Calculated properties

Compound & Symmetry & System & Theory & Remark & Result \\
\hline
CsCu$_{3}$O$_{2}$ & P$\bar{3}$m1 & Mn-for-Cu substitution, 1-in-18 replacement & r2SCAN+rVV10 & doubtful: it includes the strain energy of another functional's geometry & substitution energy -0.25 eV \\
MgPb$_{2}$SnTe$_{4}$ & P2/m & - & r2SCAN meta-GGA & - & unit-cell edge length a 7.761 Å; unit cell dimension b 4.491 Å; length of lattice vector c 7.820 Å \\
VW$_{4}$Si$_{3}$ & I4/mcm & (1 0 0) slab, film thickness 9.6 Å & PET-OMat-S (machine-learned potential) & - & surface energy σ 2.79 J/m2 \\
HfNbAu & P4/nmm & neutral Hf-on-Au antisite, 24-atom cell, from the pure elements & r2SCAN meta-GGA & - & formation enthalpy 2.01 eV \\
AgCu$_{6}$ & Immm & (1 1 0) slab, film thickness 6.3 Å & DFT (PBEsol) & - & calculated band-gap energy 0.00 eV \\
scandium(III) telluride & P2$_{1}$/m & (0 1 0) slab, film thickness 8.1 Å & HSE12s & - & calculated minimum direct energy gap 1.733 eV \\
Sc2TiO5 & Cmcm & (001) surface, 5.0 Å film & DFT (PBEsol) & - & IP 4.97 eV \\
KInP & C2/m & - & DD-r2SCANH & - & calculated max. energy gap near E$_{F}$ 1.505 eV; calculated highest occupied to lowest unoccupied eigenvalue gap 1.505 eV \\